Simulation summary

* AlGaIn₂Sb₃As [P1, triclinic], +1% biaxial strain in the (001) plane: r²SCAN V/N 30.5 Å^3/atom
* CrWMo2Pt8 [I4/mmm]: PBEsol V/N 14.7 Å^3/atom